First-principles data

We ran ωB97X-D3(BJ) on the homogeneous gas reaction in which CuCl oxidatively adds HI to afford CuHClI (remark: a species has a lower, rearranged form; a species is a high-lying triplet, not what would really form) and found that its net atomic charge of Cu in the product from Hirshfeld population analysis is 0.41 e.
When amorphous indium gallium oxide (1:2 In:Ga) with one O replaced by Cl (at an O position whose bonds measured 1.94 and 1.97 Å to Ga and 2.19 Å to In before the defect was introduced) is calculated with DD-PBE0 (remark: a learned potential made the glass; not checked against measurements; one site in one model), the ΔE_rxn of O vacancy filling (½Cl2 reference, charge 0 → +1, E_F = E_C, negative when favored) is -2.05 eV and the ΔE_rxn of O vacancy filling (½Cl2 reference, charge +2 → +1, E_F = E_C, negative when favored) is -2.21 eV.